According to r²SCAN, BaYZn4 (space group C2/m) has a density of states within about 0.4 eV of the Fermi level of 0.660 states/eV per atom.
According to HSE, Ti2Ge (space group Fmmm) has a density of states within about 0.4 eV of the Fermi level of 0.736 states/eV per atom.
At the LDA level, A15 Mo3Al shows a density of states within about 0.4 eV of the Fermi level of 0.416 states/eV per atom and a highest zone-centre vibration of the computed cell of 358.8 cm⁻¹.
According to HSE, AlB2-type yttrium diboride has a density of states within about 0.4 eV of the Fermi level of 0.239 states/eV per atom.
According to HSE, ZrCu4Ga (space group F-43m) has a density of states within about 0.4 eV of the Fermi level of 0.485 states/eV per atom and a highest zone-centre vibration of the computed cell of 324.5 cm⁻¹.
At the r2SCAN+SOC level, Ta2TiSi3C6 (space group P3m1) shows a density of states within about 0.4 eV of the Fermi level of 0.285 states/eV per atom.
At the LDA level, TiAlN2 (space group P4/mmm) shows a density of states within about 0.4 eV of the Fermi level of 0.263 states/eV per atom, a shear modulus (Hill average) of 206.0 GPa, a Young's modulus (Hill average) of 499.4 GPa, a highest zone-centre vibration of the computed cell of 659.4 cm⁻¹, an energy of mixing from AlN and TiN in the Fm-3m structure of 170.5 meV/atom and a Poisson's ratio (Hill average) of 0.212. In experiments on Ti0.5Al0.5N (alloy), the Young's modulus is 450 GPa (film, approximate, sputtered coating, residual stress -1.5 GPa).
According to r2SCAN+SOC, HfTi5N6 (space group P-6m2) has a density of states within about 0.4 eV of the Fermi level of 0.357 states/eV per atom.
According to r2SCAN+D3(BJ), ordered V3Sn0.5Ge0.5 (space group Pm-3) has a density of states within about 0.4 eV of the Fermi level of 1.231 states/eV per atom and an energy of mixing from V3Sn and V3Ge in the Pm-3n structure of 21.28 meV/atom.
According to r²SCAN, LuSc3Hf2C4 (space group C2) has a density of states within about 0.4 eV of the Fermi level of 0.345 states/eV per atom, a highest zone-centre vibration of the computed cell of 630.5 cm⁻¹ and an energy of mixing from Sc2HfC2 and Lu2HfC2 in the Immm structure of 5.506 meV/atom.
At the vdW-DF level, TiO3 (space group R-3c) (cell parameters taken from IrO3) (remark: doubtful: a missing or small moment may come from starting with too little spin, or none) shows a density of states within about 0.4 eV of the Fermi level of 1.355 states/eV per atom and a largest spin moment on one atom of 0.000 μB.
At the HISS level, Mg3Zr2TiPd6 (space group Immm) shows a density of states within about 0.4 eV of the Fermi level of 0.524 states/eV per atom.
According to r2SCAN+D3(BJ)+SOC, MgZr2In (space group Cmmm) has a density of states within about 0.4 eV of the Fermi level of 0.780 states/eV per atom.
According to GGA-PBEsol, ordered W0.75Mo0.25Si2 (space group P4/mmm) has a density of states within about 0.4 eV of the Fermi level of 0.114 states/eV per atom, a shear modulus (Hill average) of 195.8 GPa, a Young's modulus (Hill average) of 457.3 GPa, an elastic constant C11 of 430.5 GPa, an elastic constant C12 of 130.5 GPa and an elastic constant C13 of 99.28 GPa.
According to GGA-PBEsol, ordered Mg0.5Cd0.5PtIn (space group P-4m2) has a density of states within about 0.4 eV of the Fermi level of 0.423 states/eV per atom, a highest zone-centre vibration of the computed cell of 238.6 cm⁻¹ and an energy of mixing from MgPtIn and CdPtIn in the F-43m structure of -2.720 meV/atom.
At the optB86b-vdW level, HfZrTiTe3S3 (space group P1) shows a density of states within about 0.4 eV of the Fermi level of 0.308 states/eV per atom.
According to rev-vdW-DF2, AlB2-type vanadium diboride has a density of states within about 0.4 eV of the Fermi level of 0.400 states/eV per atom.
According to r²SCAN, TiSb2Rh9 (space group P-3m1) has a density of states within about 0.4 eV of the Fermi level of 0.668 states/eV per atom.
According to r²SCAN, Co9Ni2Ir (space group P-62m) has a density of states within about 0.4 eV of the Fermi level of 0.777 states/eV per atom, a spin polarisation near the Fermi level of -59.82 %, a highest zone-centre vibration of the computed cell of 279.7 cm⁻¹, a largest spin moment on one atom of 1.926 μB and an energy of mixing from Co3Ni and Co3Ir in the P-6m2 structure of -20.72 meV/atom.
According to WC, LaAgMg3In2 (space group P-4m2) has a density of states within about 0.4 eV of the Fermi level of 0.477 states/eV per atom and an energy of mixing from LaAgIn5 and LaAgMg5 in the P4/mmm structure of -96.32 meV/atom.
According to HSE, CaHfBi2 (space group C2/m) has a density of states within about 0.4 eV of the Fermi level of 0.178 states/eV per atom.
According to HSE03+SOC, ordered Ti3W0.5Mo0.5C2 (space group R3m) has a density of states within about 0.4 eV of the Fermi level of 0.583 states/eV per atom.
According to WC, WAlSe2S2 (space group Cmmm) has a density of states within about 0.4 eV of the Fermi level of 0.559 states/eV per atom.
At the HSE level, ordered Ta0.5Nb0.5Co2Al3 (space group I4/mmm) (biaxial ε_∥ = -0.5%, (100) plane) shows a density of states within about 0.4 eV of the Fermi level of 0.311 states/eV per atom, an energy relative to the unstrained cell of 0.733 meV/atom and a mean in-plane stress, positive in tension of -1.727 GPa.
At the r²SCAN level, Pt3Cd (space group R-3m) shows a density of states within about 0.4 eV of the Fermi level of 0.792 states/eV per atom and a highest zone-centre vibration of the computed cell of 187.9 cm⁻¹.
According to TM, ordered PbS1.5Se0.25Te0.25 (space group R3m) (cell parameters taken from Sn4S6SeTe) has a density of states within about 0.4 eV of the Fermi level of 0.383 states/eV per atom.
According to PBEsol+D3(BJ), Cd3Al3Sb3SO2 (space group Cm) has a density of states within about 0.4 eV of the Fermi level of 0.139 states/eV per atom.
At the HSE level, Hf4TaNbC6 (space group C2/m) shows a density of states within about 0.4 eV of the Fermi level of 0.193 states/eV per atom.
At the GGA-PBEsol level, ordered MnFe2Al0.5In2.5 (space group I4/mmm) shows a density of states within about 0.4 eV of the Fermi level of 0.962 states/eV per atom, a spin polarisation near the Fermi level of -54.90 %, a highest zone-centre vibration of the computed cell of 284.5 cm⁻¹ and a largest spin moment on one atom of 3.247 μB.
According to HSE, Co2PtNiAlSi (space group I2_12_12_1) (under biaxial strain of -1.5% in the (100) plane, other dimensions fixed) has a density of states within about 0.4 eV of the Fermi level of 0.481 states/eV per atom, an energy relative to the unstrained cell of 7.971 meV/atom and a mean in-plane stress, positive in tension of -6.731 GPa.
At the AM05 level, Zr4VWN6 (space group C2/m) (remark: not the ground state) shows a density of states within about 0.4 eV of the Fermi level of 0.431 states/eV per atom, a spin polarisation near the Fermi level of 17.04 % and a largest spin moment on one atom of 1.414 μB.
At the r2SCAN+SOC level, AlRh6Si4 (space group P-6m2) shows a density of states within about 0.4 eV of the Fermi level of 0.373 states/eV per atom.